{"compound": "L12 NbRh₃", "system": "pressurized to 7.5 GPa", "method": "DFT (PBEsol)", "elastic stiffness coefficient c44 [GPa]": 222.1, "Poisson's ratio (Hill)": 0.261, "longitudinal sound speed in the polycrystalline material [km/s]": 6.816, "transverse sound velocity v_t of the polycrystalline aggregate [km/s]": 3.875, "Debye temperature from elastic constants [K]": 533.8}
{"compound": "CuAl", "space_group": "Pm3̄m, #221", "system": "lattice parameters set to NiAl values", "method": "r2SCAN meta-GGA", "elastic stiffness coefficient c44 [GPa]": 105.8, "Poisson's ratio (Hill)": 0.415}